Simulation summary

a bilayer of boron phosphide on WSSe (S-W-Se from the bottom) sliding from AbA Bc to AbA Ca stacking (stacking notation starts at the bottom, capitals mark anions, common in-plane lattice imposed on the layers) was studied in r²SCAN+rVV10 (remark: not checked against measurements; only one of the two stackings is stable, so it can't switch), where its change in the electrostatic potential discontinuity, top-side minus bottom-side vacuum equals 15.3 mV and its out-of-plane 2D switchable polarisation (magnitude of ΔPz/2) equals 0.068 pC/m.